Calculated properties

NaFe2Cl8 [C2/m] by r2SCAN+U+rVV10 => electron DOS mass mde 18 m0, effective DOS Nc (T = 300 K) 1.9e+21 per cm³, spacing of the two lowest conduction bands in the spin channel of the CBM 1.68 eV, effective mass of a hole (m*h) 4.0 m0, mh* (DOS) 6.9 m0, effective density of states for holes at T = 300 K 4.5e+20 per cm³
Ca2TaMoO6 [C2/m] by r2SCAN+U => electron DOS mass mde 2.0 m0, effective DOS Nc (T = 300 K) 7e+19 per cm³, spacing of the two lowest conduction bands in the spin channel of the CBM 0.08 eV, effective mass of a hole (m*h) 4.2 m0, mh* (DOS) 6.2 m0, effective density of states for holes at T = 300 K 3.9e+20 per cm³